DFT results

NiCoTa4 in I422 / PET-OMat-S (machine-learned potential) / mixing energy relative to Ta2Co and Ta2Ni in the I4/mcm structure: 0.063 meV atom⁻¹
NiCo3Ta8 in P422 / GGA-PBEsol (remark: doubtful: it includes the strain energy of another functional's geometry) / mixing energy relative to Ta2Co and Ta2Ni in the I4/mcm structure: -5.627 meV atom⁻¹